crystal  space group  case  method  remark  result
KICl2  P2_1/c  -  B3LYP  -  calculated widest DOS gap near the Fermi level EF 3.892 eV; calculated energy separation between the highest filled and lowest empty states 3.892 eV
Cd3SSeTe (11-20) surface  P3m1  8.8 Å film  HSE06  -  conduction band minimum below the vacuum level 3.98 eV
ordered W0.25Mo0.75S0.25Se1.75  Cm  -  r2SCAN+D3(BJ)  -  unit-cell parameter a 13.07 Å; unit-cell edge length b 3.288 Å; lattice parameter c 11.38 Å; volumetric mass density 7.247 g/cm³; average nearest-neighbour interatomic distance 2.494 Å; ∠(a, c) of the conventional cell 98.21 degrees
Pd4Se  P-421c  (001) surface, 8.5 Å film  PBEsol  -  density of states N(E) averaged over approximately EF ± 0.2 eV 0.718 states/eV per atom
TaWC (tantalum tungsten carbide)  P3m1  neutral tantalum-site vacancy (VTa), 27-atom cell, from the pure elements  r2SCAN  -  energy of formation 4.31 eV
fcc Sc  -  tantalum at a substitutional site (TaSc), 1 in 27  vdW-DF  -  density of states N(E) averaged over approximately EF ± 0.4 eV 1.779 states/eV per atom
ordered PtGe0.5Si0.5 (010) surface  P2_1/m  3.7 Å film  PBEsol  -  surface energy per unit area 1.15 J m-2
LiTa2S4 (lithium tantalum sulfide)  P-3m1  freestanding sheet, 1 layer  PBE+D3(BJ)  -  calculated band gap 0.00 eV
TiGeSi  C2/c  -  PBEsol  -  enthalpy of formation -0.57 eV per atom
Mg2SnSiN4  Pc  -  LDA  -  average electron effective mass 0.27 m0
GaTe (gallium telluride)  -  freestanding sheet  PBE  -  unit-cell parameter a 4.128 Å; separation of the outermost nuclei along the surface normal 5.023 Å
MgAl2O4  R3m  Sn substituting for Al (4-fold site), 1 in 8  r2SCAN  doubtful: it includes the strain energy of another functional's geometry  substitution energy E_sub 5.30 eV
ZrSn3Se8  -  sheet  PBE  -  valence band maximum below the vacuum level 6.04 eV
Li3TlTe3 (lithium thallium telluride)  Pm-3m  -  PBE  -  unit-cell parameter a 6.024 Å
Sr2LaRuO6  R-3  Hf substituting for La, 1 in 4  r2SCAN+D3(BJ)  not the ground state; doubtful  total magnetization of the cell 11 μB
beta-Ag2Te  P21/c  (001) surface, 3.8 Å film  PBE+D4  doubtful  E_vac − EF 3.74 eV